{"compound": "free-standing ZrO₂ slab (parent phase: tetragonal P42/nmc, orientation: (112), cation layers: 8)", "system": "indexed on a 3.6 × 3.6 × 5.2 Å cell, with 3 HCl taken up on each face per 37 Å² cell", "method": "r²SCAN on r²SCAN+rVV10 geometries", "remark": "not checked against measurements; it may have no barrier to the lower form; sensitive to the arrangement of H; only metastable", "magnitude of the difference between its faces' vacuum levels [eV]": 0.00}
{"compound": "a free-standing (010) film of 6 cation layers cut from polar orthorhombic (Pca21) HfO2", "system": "polar axis c, with 2 HCl taken up on each face per 26 Å² cell", "method": "LDA on r²SCAN+rVV10 geometries", "remark": "not checked against measurements; sensitive to the arrangement of H", "magnitude of the difference between its faces' vacuum levels [eV]": 0.00}
{"compound": "β-Ga₂O₃(2̄01) slab in vacuum (6 cation layers, bulk space group C2/m)", "system": "indexed on a 12.2 × 3.0 × 5.8 Å cell, 2×1 cell, with 1 H2O taken up on each face per 45 Å² cell", "method": "r²SCAN on r²SCAN+rVV10 geometries", "remark": "not checked against measurements; sensitive to the arrangement of H", "magnitude of the difference between its faces' vacuum levels [eV]": 0.01}
{"compound": "unsupported (111) nanosheet comprising 5 cationic layers of m-Hf₀.₅Zr₀.₅O₂ (P21/c)", "system": "Hf and Zr in alternate planes, with 1 HF taken up on each face per 49 Å² cell", "method": "r²SCAN on r²SCAN+rVV10 geometries", "remark": "not checked against measurements; sensitive to the arrangement of H", "magnitude of the difference between its faces' vacuum levels [eV]": 0.02}
{"compound": "isolated slab of 4 cation layers cleaved from bulk rutile TiO₂ (P42/mnm) along the (110) plane", "system": "2×1 cell, with 2 H2O taken up on each face per 38 Å² cell", "method": "r²SCAN+rVV10", "remark": "not checked against measurements; sensitive to the arrangement of H", "magnitude of the difference between its faces' vacuum levels [eV]": 0.00, "change in ionisation energy from the bare film (from the bulk band edge, mean of both faces) [eV]": -1.29}
{"compound": "a free-standing (10-10) film of 6 cation layers cut from wurtzite (P63mc) ZnO", "system": "2×1 cell, with 3 HF taken up on each face per 34 Å² cell", "method": "r²SCAN+rVV10", "remark": "not checked against measurements; sensitive to the arrangement of H", "magnitude of the difference between its faces' vacuum levels [eV]": 0.02, "change in ionisation energy from the bare film (from the bulk band edge, mean of both faces) [eV]": 0.15}
{"compound": "self-standing CeO₂(110) film of 8 cationic layers derived from the bulk Fm-3m fluorite structure", "system": "with 2 × (O replaced by NH) on each face per 42 Å² cell", "method": "HSE06 on r²SCAN+rVV10 geometries", "remark": "not checked against measurements; sensitive to the arrangement of H", "magnitude of the difference between its faces' vacuum levels [eV]": 0.00, "change in ionisation energy from the bare film (from the bulk band edge, mean of both faces) [eV]": 0.09}
{"compound": "8-cation-layer free-standing (100) slab of NaCl-type MgO (Fm-3m)", "system": "2×2 cell, with 2 HF taken up on each face per 35 Å² cell", "method": "r²SCAN+rVV10", "remark": "not checked against measurements; sensitive to the arrangement of H", "magnitude of the difference between its faces' vacuum levels [eV]": 0.00, "change in ionisation energy from the bare film (from the bulk band edge, mean of both faces) [eV]": 1.12}
{"compound": "free-standing α-Al₂O₃(112̄0) slab (corundum, R3̄c) with 6 cation layers", "system": "indexed on a 4.8 × 4.8 × 13.0 Å cell, with 2 NH3 taken up on each face per 36 Å² cell", "method": "PBEsol on r²SCAN+rVV10 geometries", "remark": "not checked against measurements; sensitive to the arrangement of H", "magnitude of the difference between its faces' vacuum levels [eV]": 0.00}